First-principles data

| compound | symmetry | method | result |
|---|---|---|---|
| BaCr2PaO8 | P-1 | r²SCAN+U | average Bader charge of Ba 1.68 e; average Bader charge of Cr 2.06 e; average Bader charge of Pa 3.03 e; average Bader charge of O -1.10 e |
| Y2ScHfAs4 | P2/m, monoclinic | r2SCAN | average Bader charge of Y 1.77 e; average Bader charge of Sc 1.67 e; average Bader charge of Hf 1.84 e; average Bader charge of As -1.76 e |
| NaMgTeI | P3m1, trigonal | r²SCAN+rVV10 | average Bader charge of Na 0.86 e; average Bader charge of Mg 1.62 e; average Bader charge of Te -1.61 e; average Bader charge of I -0.86 e |
| Dy(H2PO2)3 | C2/m, monoclinic | r²SCAN+rVV10 | average Bader charge of Dy 2.35 e; average Bader charge of H -0.57 e; average Bader charge of P 3.44 e; average Bader charge of O -1.55 e |